First-principles data

unsaturated Ga bond with As_2O back-bonds near the interface of Al2O3 on cation-terminated In0.5Ga0.5As(001), 0.5 Å into the In0.5Ga0.5As from interface 2, the lower cation-terminated (001) face of In0.5Ga0.5As against Al2O3, total charge 0, reaction: Ga-H + H2O → Ga-OH + H2; RPBE (remark: one path at one site in one model; an end point may not be fully relaxed; the path dips below its end; the products have a lower arrangement; not checked against measurements); ΔE = E_final − E_initial 0.24 eV
near-interface Si dangling bond with two C and one N back-bonds at nitrided SiO2 on 4H-SiC(11-20), 0.6 Å into the 4H-SiC from interface 1, total charge 0, reaction: Si• + HCl → Si-Cl + H; HSE (remark: one path at one site in one model; the start is hardly a minimum; the reactants have a lower arrangement; the products have a lower arrangement; not checked against measurements); ΔE = E_final − E_initial -0.42 eV
a Si dangling bond (backed by one Ge, one O and one Si) near the interface of HfO2/SiO2 on Si0.75Ge0.25(001) strained to Si, 0.6 Å into the Si0.75Ge0.25 from interface 1, the upper (001) face of Si0.75Ge0.25 against SiO2, total charge 0, reaction: Si-H + H′2 → Si-H′ + HH′; HISS (remark: one path at one site in one model; an end point may not be fully relaxed; the same calculation in HSE06 missed its lab check); ΔE = E_final − E_initial -0.26 eV